First-principles data

amorphous In-Ga oxide (In:Ga = 3:1), O atom (bonded to 4 In; 3.93 Å from the defect) at interstitial H (charge +1; as a hydroxyl; nearest metals In at 2.4 Å, In at 2.6 Å, In at 2.6 Å, In at 2.8 Å and In at 2.9 Å) by LAK on r²SCAN geometries (remark: such values missed their lab check; a learned potential made the glass) → quadrupole coupling C_Q of ¹⁷O -2.58 MHz
indium gallium oxide (amorphous, 1 In per 5 Ga), Ga atom (bonded to 4 O; 3.43 Å from the defect) at interstitial H (charge -1; as a hydroxyl; nearest metals Ga at 2.4 Å, Ga at 2.5 Å, Ga at 2.5 Å, Ga at 2.7 Å and Ga at 2.8 Å) by DFT-r2SCAN (remark: such values missed their lab check; a learned potential made the glass; metals trap two of the electrons, and in HSE06 such forms are almost never as stable as charge +1; the sign means little, as η is near 1) → quadrupole coupling C_Q of ⁷¹Ga 7.5 MHz, field-gradient asymmetry η 0.96
Ta3N5 (Cmcm), Ce on Ta's site, on the 4c site with 6 N neighbours at a mean 2.08 Å by r²SCAN with HSE06 band edges (remark: less sure for a partly filled d or f shell; not checked against measurements) → transition level above valence band (+3/+2) 0.74 eV, transition level below conduction band (+3/+2) 1.53 eV
4H-SiC (P63mc), Al on Si's site next to vanadium (V, which isn't a vacancy) on Si's site, 4H polytype, charge -1, spin 1/2, on the hexagonal site of Si and the quasi-cubic site of Si, about Cs symmetry, nucleus: C with 3 Si at 1.86 to 1.88 Å and 1 V at 1.98 Å, 1.98 Å from the atom with the most spin by r²SCAN on HSE06 geometries → net spin on the atom (in its Voronoi cell) -0.008 electrons
hydroxylated hexagonal La2O3(0001), with 10.0 OH per nm², surface O atom (bonded to H and 2 La, and to Hf of the adsorbate; 0.1 Å above the adsorbate-free surface's top heavy atom) beside intact adsorbed HfCl4, coverage 0.83 per nm² by r²SCAN on r²SCAN+rVV10 geometries (remark: one of several forms of this termination; the surface is metastable, as it has a lower form; a bond of the surface opens; a little less sure, as it converged slowly) → Bader charge of O (with the core hole, counting its charge) -0.85 e
amorphous In-Ga-Zn oxide (In:Ga:Zn = 1:2:1), O atom (bonded to 2 Ga and 1 Zn at 1.87 to 1.93 Å), defect-free, quenched sample 7 by r²SCAN with semicore states (remark: such values missed their lab check; a learned potential made the glass) → quadrupole coupling C_Q of ¹⁷O 4.83 MHz
amorphous In-Ga-Zn oxide (In:Ga:Zn = 3:1:1), O atom (bonded to 3 In and 1 Ga; 3.24 Å from the defect) at an O vacancy holding one H (charge +1; as H on metal; the missing O was bonded to 4 In; nearest metals In at 2.1 Å, In at 2.2 Å, In at 2.6 Å, In at 2.6 Å and In at 3.7 Å) by HSE06 on r²SCAN geometries (remark: such values missed their lab check; a learned potential made the glass; the sign means little, as η is near 1) → quadrupole coupling C_Q of ¹⁷O -1.79 MHz
a single Zr adatom on bare AlN(10-10) by transition-state theory on PBEsol with r²SCAN+rVV10's prefactor (remark: the same calculation in r2SCAN+rVV10 missed its lab check on barriers) → rate per path of hopping in the second easiest direction (25 °C) 1e-42 s⁻¹, rate per path of hopping in the second easiest direction (100 °C) 1.3e-31 s⁻¹, rate per path of hopping in the second easiest direction (250 °C) 5.7e-19 s⁻¹, rate per path of hopping in the second easiest direction (400 °C) 5.9e-12 s⁻¹